Computed values

Formula  Case  Method  Remark  Calculated band gap (counting any defect levels) [eV]
wurtzite AlN containing 16.7 at.% boron relative to total cations  (0001) film, -2% biaxial strain, one Al40B8N48 SQS  r2SCAN+rVV10  the same calculation in HSE06 missed its lab check  5.23
charge-compensated Nb-doped polar orthorhombic Hf0.5Zr0.5O2 (Pca2_1) with Nb on 12.5% and vacancies on 3.12% of the cation sites  unstressed, disorder represented by a single Zr14Hf13Nb4O64 quasirandom cell  HSE06 on r2SCAN+rVV10 geometries  not checked against measurements  4.42